Simulation summary

When interstitial O near SiO₂-covered polar faces of GaN (6.2 Å into the amorphous SiO2 from interface 1, the Ga face, (0001), of GaN against SiO2, bonded to 1 O + 1 Si at charge +1, bonded to 1 Ga + 1 Si at charge -2) is calculated with HSE06 (remark: one site in one model; its depth differs with its charge; this method missed its lab check), the transition level above valence band of amorphous SiO2 (0/-1) is 2.35 eV, the transition level below conduction band of amorphous SiO2 (0/-1) is 5.13 eV, the transition level above valence band of GaN (-1/-2) is 2.63 eV, the transition level below conduction band of GaN (-1/-2) is 0.58 eV, the transition level above valence band of amorphous SiO2 (-1/-2) is 3.70 eV and the transition level below conduction band of amorphous SiO2 (-1/-2) is 3.77 eV.